compound; symmetry; system; method; remark; result
amorphous Ga-Zn oxide (Ga:Zn = 2:1); -; "O atom (bonded to 2 Ga and 1 Zn; 2.62 Å from the defect) at an O vacancy holding one H (charge -1; as H on metal; the missing O was bonded to 3 Ga; nearest metals Ga at 1.2 Å, Ga at 1.8 Å, Ga at 2.8 Å, Ga at 2.9 Å and Zn at 3.5 Å)"; LAK on r2SCAN geometries; "such values missed their lab check; a learned potential made the glass; metals trap two of the electrons"; ¹⁷O QCC (C_Q) 5.04 MHz
Mo3Si; Pm-3n, No. 223; vacancy-mediated Ge diffusion, on Mo's site, paired with a vacancy of Mo; RPBE on r2SCAN geometries; "not checked against measurements; an upper bound; activation energies built on it missed their lab check"; "migration energy for three-dimensional diffusion 2.05 eV; peak energy of the highest impurity–vacancy exchange step, measured from the most strongly bound impurity–vacancy pair 0.70 eV"
(110) face of zinc-blende ZnS covered with one H2S per outermost zinc atom, with one in three molecules dissociated into SH and H; -; band of the S-H stretch of SH bonded to Zn (one mode per cell) at the reacting site before the step S-H* + HfCl4 → S-HfCl3* + HCl, 1.2 nm² cell; rev-vdW-DF2; -; bond length averaged over the stretching bonds 1.359 angstrom
wurtzite Zn0.67Mg0.33O with In on 4.17% of the cation sites and compensating vacancies on 2.08% of the cation sites; -; stress-free, one quasi-random Zn29Mg16In2O48 cell, uniform polarization reversal through the layered hexagonal structure; r2SCAN+rVV10; -; "average displacement of the anions with respect to the cations 1.097 angstrom; path-averaged Z* per anion -2.01 e"
an SnS-type monolayer of SnGeSeTe (Ge and Te above, Sn and Se below); -; relaxed from a polar start; PBEsol; not checked against measurements; "Ev vs. top-surface vacuum level -4.331 eV; conduction band minimum relative to the top vacuum level -3.780 eV"
near-interfacial V_O defect with one N atom added, a-Al2O3 on a-InGaZnO4; -; 2.0 Å into the amorphous Al2O3 from interface 1; HSE06; "one site in one model; one charge is only metastable; the defect moves or rebonds away from this site; includes a wider rearrangement of the stack; an unsure charge correction; this method missed its lab check"; thermodynamic transition level ε(+4/+3) relative to the valence band maximum of amorphous InGaZnO4 2.71 eV
otherwise clean GaAs(111)A (2×2); -; "reaction H2(g) + Cl* → H* + HCl(g) (exchange with a surface group; the molecule's H atom bonds to the surface group's Cl atom, and the rest of the molecule stays on the surface) at a surface Ga atom, a neighbouring As bears H, 1.66 nm² cell"; r2SCAN+rVV10; -; "ZPE correction to the activation barrier, relative to the adsorbed state -0.03 eV; change in the transition-state energy on including ZPE, versus separated reactants 0.04 eV; zero-point vibrational contribution to ΔE_ads in the pre-reaction state 0.06 eV; ΔZPE of reaction (separated reactants → separated products) 0.07 eV"
ordered In0.5Ga0.5As; -; struck As lattice atom, CuAu-ordered zinc blende structure, bonded to 2 Ga and 2 In, 144-atom cell at 0 K, kicked along [-1 0.89 0.53], 12° from pointing at a bonded neighbour, on a line that passes 0.5 Å from the Ga atom 2.4 Å ahead, one trajectory after a recoil of 10.9 eV; PBEsol on r2SCAN geometries; not checked against measurements; maximum potential energy along the trajectory relative to the perfect crystal 7.36 eV
monoclinic-phase (001) HfO2 on top of a-SiO2; -; "O atom (bonded to 4 Hf at 2.10 to 2.24 Å; 3.1 Å from the defect's centre; 2.6 Å into the monoclinic HfO2 from the interface) at an O vacancy (charge +2; 0.8 Å into the monoclinic HfO2 from the interface) in a stack"; PBEsol ΔSCF on HSE06 geometries; "atoms' shifts narrowly missed their lab check; one small model of the interface"; "ΔBE of O 1s (reference: mean line inside monoclinic HfO2, defect absent) 0.80 eV; initial-state contribution to the O 1s core-level shift relative to the average line inside defect-free monoclinic HfO2 0.75 eV; final-state component of the O 1s CLS vs. the mean line in the interior of pristine m-HfO2 0.05 eV"
Ru(dmbd)(CO)3 adsorbed on Ru(10-15) precovered with 5.9 CO per nm²; -; 1.69 nm² cell, dmbd: 2,3-dimethylbutadiene; rev-vdW-DF2; -; "net Bader charge of the adsorbate -0.81 e; adsorption-induced work function change -0.84 eV; wavenumber of the stiffest harmonic adsorbate mode 3083 1/cm"
Ga_i point defect near the interface of a-Al2O3 on a-InGa3Zn2O8; -; 5.2 Å into the amorphous Al2O3 from interface 2, bonded to 4 O at charge +3, bonded to 1 O at charge +1, Fermi level at the VBM of amorphous InGa3Zn2O8, against α-Ga; HISS; "one site in one model; a hybrid's energy for a metal is a doubtful reference; not checked against measurements"; "formation energy of the defect with charge q = +3 -9.78 eV; formation energy of the defect with charge q = +2 -5.54 eV; formation energy of the defect with charge q = +1 -1.72 eV"
the second intermediate in the aqueous cleavage of the Hf-N bond of Hf(OH)3-NHHf(OH)3 (a cluster model of the oxidised surface of a nitride of Hf) by H3PO4; -; "3 further explicit waters, etchant at 1 mol/L, a path on which the metal first binds the new group; at this point: with the bond whole and a new group other than water on the metal"; ωB97M-V/SMD//B3LYP-D4; -; "Hf–N(leaving group) Wiberg bond index 0.54; intrinsic atomic orbital (IAO) charge on the Hf center 1.71 e; intrinsic atomic orbital (IAO) charge of the departing nitrogen -0.97 e"